DFT results

| crystal | space group | case | theory | result | experiment |
|---|---|---|---|---|---|
| BeHg3S4 | Cm, monoclinic | neutral H in an interstitial position, 32-atom simulation cell | vdW-DF3-opt2 | calculated gap between filled and empty levels 0.000 eV | - |
| Sc2Al3Ge2 | C2/m, monoclinic | - | DFT (r2SCAN) | volume 18 Å³ per atom | - |
| InS | P-1 | - | DFT (LDA) | calculated band gap 1.0 eV | InS (orthorhombic, Pnnm): band gap = 1.9 eV |
| AuCu3Al2(001) surface | I41/amd, tetragonal | 17.2 Å thick | BEEF-vdW | work function 4.7 eV | - |
| Sb2STe2 | P2/m, monoclinic | 2D sheet, 3-layer stack | SG4 | electron affinity 4.7 eV | - |
| TiNb2V3N6 | P1, triclinic | - | DFT-PBEsol | density of states within about 0.4 eV of the Fermi level 0.577 states/eV per atom | - |
| Ga3BNAs3(010) surface | Cm, monoclinic | 3.7 Å thick | r2SCAN+rVV10 | electron affinity 3.5 eV | - |
| TiRuIrAl | - | thin film exposing the (110) face, with a thickness of about 11 Å | HISS | calculated band gap 0.0 eV | - |